At the PET-OMat-S (machine-learned potential) level, orthorhombic Co-Ni-Ag-Ir compound CoNiAgIr in Pmm2 (remark: without LO-TO splitting) shows a highest phonon wavenumber at q = 0 (without LO–TO splitting) of 244 cm^-1. At the DFT (PBEsol) level, Ti3Pt3GeSi2 in Imm2 (remark: without LO-TO splitting) shows a highest phonon wavenumber at q = 0 (without LO–TO splitting) of 360 cm^-1. At the DFT (r2SCAN) level, monoclinic Cd2Zn2S3Se in Pm (remark: without LO-TO splitting) shows a highest phonon wavenumber at q = 0 (without LO–TO splitting) of 311 cm^-1. According to DFT (PBEsol), cubic strontium zirconium oxide (Sr6ZrO8) in Fm-3m (+4.5% uniaxial strain along [111], other dimensions held) (remark: without LO-TO splitting) has a highest phonon wavenumber at q = 0 (without LO–TO splitting) of 550 cm^-1. According to DFT (r2SCAN), cubic cobalt manganese chromium selenide (CoMnCr4Se8) in F-43m (remark: not the ground state; without LO-TO splitting) has a highest phonon wavenumber at q = 0 (without LO–TO splitting) of 292 cm^-1. At the DFT (r2SCAN) level, orthorhombic Mg4ZnS2Se3 in Imm2 (-0.75% biaxial strain in the (001) plane) (remark: without LO-TO splitting) shows a highest phonon wavenumber at q = 0 (without LO–TO splitting) of 371 cm^-1. According to PET-MAD-S 1.6 (machine-learned potential), rhombohedral CdTl4Sb4S in R3m (remark: without LO-TO splitting) has a highest phonon wavenumber at q = 0 (without LO–TO splitting) of 242 cm^-1. According to hybrid DFT (HSE06), NiPtAl2 in P4/mmm (remark: without LO-TO splitting) has a highest phonon wavenumber at q = 0 (without LO–TO splitting) of 340 cm^-1. At the PET-MAD-S 1.6 (machine-learned potential) level, tetragonal barium palladium arsenide (BaPd2As2) in P4/mmm (remark: without LO-TO splitting) shows a highest phonon wavenumber at q = 0 (without LO–TO splitting) of 208 cm^-1. According to r2SCAN+D3(BJ), monoclinic TiPtSSe3 in Pm (+0.75% biaxial strain in the (100) plane) (remark: without LO-TO splitting) has a highest phonon wavenumber at q = 0 (without LO–TO splitting) of 416 cm^-1. At the optB88-vdW level, cubic nickel platinum nitride (Ni3PtN) in Pm-3m (remark: without LO-TO splitting) shows a highest phonon wavenumber at q = 0 (without LO–TO splitting) of 433 cm^-1. At the DFT (PBEsol) level, tetragonal Y-Hg-Ga compound Y3Hg2Ga in P4/mmm (remark: without LO-TO splitting) shows a highest phonon wavenumber at q = 0 (without LO–TO splitting) of 153 cm^-1.